At the r2SCAN-D4//ωB97X-D3(BJ) level, the gas-phase dissociative ionization e⁻ + Mo(C2H4)(CO)5 → Mo(C2H4)(CO)4⁺ + CO + 2 e⁻ (remark: not checked against measurements) shows a reaction threshold energy from thermochemistry at 0 K of 9.52 eV.
According to B2GP-PLYP-D3(BJ)//ωB97X-D3(BJ), the gas-phase dissociative ionization e⁻ + Te(iPr)Cl → Te(iPr)⁺ + Cl + 2 e⁻ (remark: not checked against measurements) has a reaction threshold energy from thermochemistry at 0 K of 10.66 eV.